First-principles data

| formula | symmetry | case | functional | remark | result |
|---|---|---|---|---|---|
| tetragonal Al2CuNiRu2 | P4mm, tetragonal | neutral antisite Ni on the Al sublattice (Ni_Al) (8-fold site), 24-atom cell, from the pure elements | DFT (r2SCAN) | - | E_f 1.77 eV |
| tetragonal GaPt12Ti2Zn | I4/mmm, tetragonal | - | SevenNet-l3i5 (machine-learned potential) | - | VRH shear modulus G 61.33 GPa; E_VRH 168.0 GPa; ω_max(Γ) of the simulation cell 230.7 cm⁻¹; ΔH_mix relative to TiPt6Ga (P4/mmm) and TiPt6Zn (P4/mmm) -2.531 meV atom⁻¹; Hill-averaged Poisson ratio 0.370; polycrystalline longitudinal elastic wave velocity v_l 4.131 km/s |
| tetragonal MoO10V2W | P-4, tetragonal | - | DFT (PBEsol) | doubtful | maximum site-projected spin moment 0.582 Bohr magnetons |
| (100)-oriented monoclinic MoTa surface | C2/m, monoclinic | 4.0 Å film | DFT (r2SCAN) | - | density of states within about 0.2 eV of the Fermi energy 1.137 states/eV per atom |